First-principles data

Q: What does DFT-r2SCAN give for a nanosheet of Nb2MoS6?
A: The workfunction is 6.22 eV.